Neutral antisite tellurium on the sulfur sublattice (TeS) (site 1 of 3) in monoclinic S3Te2Zn5 [Cm, monoclinic] (30-atom cell, μi = μi(pure element)) was studied in PET-OMat-S (machine-learned potential), where its formation energy E_f equals 0.7 eV.

Within r2SCAN+D3(BJ), a neutral potassium vacancy (VK) (site 1 of 3) in triclinic BiK3O4 [P-1, triclinic] (32-atom cell, μi = μi(pure element)) is found to have a formation energy E_f of 4.4 eV.

Neutral antisite platinum on the aluminum sublattice (PtAl) in trigonal AlHfPt [P31m, trigonal] (27-atom cell, μi = μi(pure element)) was studied in SCAN+rVV10 (remark: doubtful: it includes the strain energy of another functional's geometry), where its formation energy E_f equals -0.2 eV.

Within HSE06, a neutral native lanthanum interstitial (La_i) in tetragonal La3N6W2 [I4/mmm, tetragonal] (33-atom cell, μi = μi(pure element)) (remark: doubtful: it includes the strain energy of another functional's geometry) is found to have a formation energy E_f of 4.2 eV.

Neutral antisite titanium on the iridium sublattice (TiIr) in tetragonal IrRh9Ti2 [P4/mmm, tetragonal] (48-atom cell, μi = μi(pure element)) was studied in r2SCAN+SOC (remark: doubtful), where its formation energy E_f equals -2.8 eV.

A neutral Sr interstitial in SrRh6SbAs3 [P-6m2] (33-atom cell, from the pure elements) was studied in mBEEF (remark: doubtful: it includes the strain energy of another functional's geometry), where its formation energy E_f equals 6.3 eV.

A neutral Cu vacancy in Ta3Ru4Cu [Pmmm] (32-atom cell, from the pure elements) was studied in r2SCAN, where its formation energy E_f equals 1.7 eV.

A neutral Ta vacancy in Ta2V3W [R-3m] (24-atom cell, from the pure elements) was studied in r2SCAN, where its formation energy E_f equals 7.0 eV.